Within r²SCAN, ordered Mg0.25Hg0.75S (Pm) is found to have an average distance from the Hg site to its 4 nearest neighbors of 2.567 Å.

PbHg3Se2Te2 (Pm) was studied in PBE, where its average distance from the Hg site to its 4 nearest neighbors equals 2.819 Å.